First-principles data

* amorphous InGaZnO₄, In atom (bonded to 5 O; 2.59 Å from the defect) at an O vacancy holding two H (charge +2; as one H on metal and a hydroxyl; the missing O was bonded to 2 In and 1 Ga; nearest metals Ga at 1.8 Å, In at 2.1 Å, In at 3.0 Å, Ga at 3.7 Å and Ga at 3.7 Å): LAK on r²SCAN geometries (remark: such values missed their lab check, which had only other elements; a learned potential made the glass) quadrupole coupling C_Q of ¹¹⁵In 248 MHz